{"compound": "orthorhombic CoMnSe₃", "space_group": "Pmn2₁, #31", "method": "r²SCAN+rVV10", "net magnetic moment μ [μB/atom]": 0.45}
{"compound": "monoclinic sodium beryllate", "space_group": "C2/m, #12", "method": "r2SCAN", "net magnetic moment μ [μB/atom]": 0.00}
{"compound": "orthorhombic Zr₅B₄", "space_group": "Pmmm, #47", "method": "r2SCAN", "net magnetic moment μ [μB/atom]": 0.00}
{"compound": "orthorhombic Hf₃O₄", "space_group": "Imm2, #44", "method": "r2SCAN", "net magnetic moment μ [μB/atom]": 0.00}